Simulation summary

YSi2 [P6/mmm], Ir substituting for Si, 2.08% Ir by DFT-r2SCAN → lattice constant a 4.064 Å, lattice constant c 4.006 Å, mean distance from the doped site to its 3 nearest neighbours 2.298 Å, change in volume per atom -0.223 %
tetragonal LiYS2 [I41/amd] by DFT-HSE06 → lattice constant a 5.413 Å, lattice constant c 11.17 Å, density 3.245 g/cm³, mean distance to the nearest neighbour 2.708 Å, shortest distance between two atoms 2.708 Å
pyrochlore Ca2Ta2O7, Na_Ca defect, sublattice concentration 1/8 by DFT-r2SCAN → lattice constant a 10.43 Å, mean distance from the doped site to its 2 nearest neighbours 2.354 Å, change in volume per atom 0.026 %
ZrRuRhGa [F-43m] by DFT-r2SCAN → lattice constant a 6.264 Å, density 9.860 g/cm³, mean distance to the nearest neighbour 2.713 Å, shortest distance between two atoms 2.713 Å
Fe5Ga3 [Cmmm] by DFT-r2SCAN → lattice constant a 7.439 Å, lattice constant b 7.639 Å, lattice constant c 3.570 Å
anti-bixbyite Mg3N2, Mn_Mg defect, sublattice concentration 1/24 by DFT-HSE06 → lattice constant a 9.922 Å, mean distance from the doped site to its 4 nearest neighbours 2.161 Å, change in volume per atom 0.076 %
A15 Nb3Te, Y_Nb defect, sublattice concentration 1/24 by DFT-r2SCAN → lattice constant a 5.296 Å, mean distance from the doped site to its 14 nearest neighbours 3.115 Å, change in volume per atom 1.515 %
tetragonal Mg3Pt12Ag [P4/mmm], Li_Mg defect (site 1 of 2), sublattice concentration 1/6 by DFT-r2SCAN → lattice constant a 3.940 Å, lattice constant c 15.65 Å, mean distance from the doped site to its 12 nearest neighbours 2.756 Å, change in volume per atom -0.657 %